Calculated properties

| Formula | Symmetry | System | Functional | Remark | Result |
|---|---|---|---|---|---|
| the gas-phase reaction MoO2Br2 → MoOBr2 + O | - | - | PBE0-D3(BJ) | not checked against measurements | ΔH_298K of reaction 568.6 kJ/mol; reaction entropy at 298 K and 1 bar 159 J/(mol K) |
| gas-phase reaction ZnEt2(NMe3) → ZnEt2 + NMe3 | - | - | ωB97M-V//PBE0-D3(BJ) | not checked against measurements | BDE at 298 K 42.3 kJ/mol; Gibbs free energy of reaction at 298 K and 1 bar -5 kJ/mol; Gibbs free energy of reaction at 500 K and 1 bar -40 kJ/mol; Gibbs free energy of reaction at 700 K and 1 bar -74 kJ/mol |
| double vacancy of adjoining Mo and Te sites in an unsupported 2H-phase MoTe2 monolayer | - | - | r2SCAN+rVV10 | such values missed their lab check | trap level E_t − E_v (+/0) 0.04 eV; donor ionization energy (+/0) 1.13 eV; ε(+1/0) vs. vacuum -5.04 eV; acceptor ionization energy (0/−) 0.62 eV; trap depth E_c − E_t (0/−) 0.56 eV; ε(0/-1) vs. vacuum -4.46 eV |
| single Ca atom on freestanding 1H-TaS2 monolayer with an S divacancy formed by removing the top and bottom S atoms of one column | - | - | RPBE on rev-vdW-DF2 geometries | the same calculation in r2SCAN+rVV10 missed its lab check | E_TS − E_free atom for penetration through the sheet -0.65 eV; energy at the top of the pass-through path measured from the adatom state on the pristine monolayer 3.53 eV |
| gas-phase dissociative electron attachment e⁻ + GaMeCl → GaCl⁻ + CH3 | - | - | r2SCAN-D4//ωB97X-D3(BJ) | not checked against measurements | thermodynamic threshold (T = 0 K) 0.54 eV |
| aqueous-phase redox equilibrium [Co(C2H6O7P2)(H2O)4]⁺ + e⁻ ⇌ [Co(C2H6O7P2)(H2O)4]⁰ | - | ligand, in any protonation state: 1-hydroxyethane-1,1-diphosphonate | LC-ωPBE-D3(BJ)/SMD//B3LYP-D4 with no outer waters and a literature proton hydration energy | the same calculation in ωB97M-V/SMD missed its lab check; the method's mean absolute error on like measurements is 0.44 V | standard redox potential (vs. SHE) 1.94 V |
| breaking of the Si-N bond by HF2⁻(aq) in SiN_x modeled as the cluster Si(NH2)F2-N(SiH3)2 | - | associative pathway, 3 additional explicit waters, etchant concentration 1 mol/L | ωB97M-V/C-PCM//B3LYP-D4 | this method missed its lab check | Gibbs free energy of the third intermediate (adduct) relative to the separated reactants at 25 °C -39.2 kJ/mol; G(TS4) − G(separated reactants) for H transfer at 25 °C -10.9 kJ/mol; free energy of the adduct INT4 relative to the isolated reactants at 25 °C -39.9 kJ/mol; free energy of TS5 (2 H transfers) relative to isolated reactants at 25 °C -3.6 kJ/mol; Gibbs free energy of the fifth intermediate (adduct) relative to the separated reactants at 25 °C -29.8 kJ/mol; Gibbs free energy of TS6 (Si-N bond cleavage) relative to the separated reactants at 25 °C -22.6 kJ/mol |
| clean, atomically flat fcc Cu(310) | - | smallest surface unit cell | r2SCAN + Boltzmann transport | this method missed its lab check | 1 − p, with p the Fuchs specularity parameter (0 for specular reflection) 0.488; Δρ·d per surface, thick-film limit, averaged over current directions 6.03 μΩ cm nm; (ρ − ρ_bulk)·d per surface of a thick film, current parallel to [001] 6.22 μΩ cm nm; (ρ − ρ_bulk)·d per surface of a thick film, current parallel to [1-30] 5.83 μΩ cm nm; diffuse fraction (1 − p) for the unrelaxed atomic positions, 0 for mirror-like reflection 0.494; Δρ·d per surface, thick-film limit, p = 0 12.35 μΩ cm nm |
| Mo(110) (clean surface) | - | C atom (bonded to 2 N, and to 3 Mo of the surface) of intact adsorbed 1,3-dimethylimidazol-2-ylidene, at a coverage of 0.89/nm² | PBEsol ΔSCF on r2SCAN+rVV10 geometries | not checked against measurements | core-level C 1s binding-energy shift (relative to C bonded to 2 N in gaseous IMe, after adding the adsorbate-free surface's work function) -0.40 eV |
| Al3Ta | I4/mmm | (211) surface, outer planes as cut: Al/Al/Ta/Al at depths of 0.0/0.4/0.8/1.3 Å, axes: 3.8 × 3.8 × 8.6 Å | rev-vdW-DF2 | not checked against measurements | surface energy per unit area (at mid-range chemical potentials) 2.21 J/m^2; surface energy per unit area (Al-poor limit) 2.25 J/m^2; surface energy per unit area (Al-rich limit) 2.17 J/m^2 |
| Ga_Ta defect 0.8 Å beneath the Si-terminated (10-12) surface of TaSi2 | - | gallium relaxes away from the ideal site | RPBE on rescaled rev-vdW-DF2 geometries | the same calculation in rev-vdW-DF2 missed its lab check on pure metals | substitution energy of Ga for Ta (Ga referenced to gas-phase GaH3 minus 3/2 H2, Ta to solid Ta) 0.56 eV; segregation energy E_seg with respect to the same type of site at a depth of 4.2 Å (negative if this site is favoured) -2.14 eV |
| GaN(11-20) clean surface | - | neutral Ge atom on Ga's site, periodic surface cell, 1.14 nm² | r2SCAN+rVV10 | the reference has a trapped carrier, so it depends on that one's depth | average Ge–host bond length in the topmost atomic layer 1.89 Å; avg. Ge-host bond length (Ge in atomic layer 2) 1.88 Å; d_mean of the Ge–host bonds, Ge in the 3rd atomic layer 1.88 Å; mean length of the Ge atom's bonds to the host (in the fourth atomic layer) 1.88 Å; mean length of the Ge atom's bonds to the host (in the fifth atomic layer) 1.88 Å |